In₄La₂Y₃ (P2₁/c)
functional: DFT-r2SCAN
density of states at the Fermi level: 0.62 per eV per atom

GeRh₃Sc₄ (Pmmm)
functional: DFT-r2SCAN
density of states at the Fermi level: 0.39 per eV per atom